Within RPBE, Cu self-diffusion in bulk Cu (remark: the same calculation in r2SCAN missed its lab check) is found to have an activation energy including any defect formation of 1.69 eV.
Within a collision-limit estimate on PBE0-D3(BJ), the gas-phase reaction InH2I → InHI + H (remark: not checked against measurements) is found to have a log10 of an upper bound on the high-pressure rate constant in s⁻¹ (200 °C) of -13.1, a log10 of an upper bound on the high-pressure rate constant in s⁻¹ (300 °C) of -7.9 and a log10 of an upper bound on the high-pressure rate constant in s⁻¹ (400 °C) of -4.2.